Simulation summary

Formula & Space group & Theory & Result \\
\hline
LiTlTe2 & I-42d & r²SCAN+rVV10 shifted to the HSE06 gap & computed onset above band gap 0.05 eV; onset of direct absorption at 10 per μm 1.96 eV; direct absorption at 589 nm 17 per μm; efficiency of an ideal solar cell 0.5 μm thick by direct absorption 31.2 % \\
CuPuRbS$_3$ & Cmcm & r²SCAN+rVV10 shifted to the HSE06 gap & computed onset above band gap 0.42 eV; onset of direct absorption at 10 per μm 1.84 eV; efficiency of an ideal solar cell 0.5 μm thick by direct absorption 20.3 % \\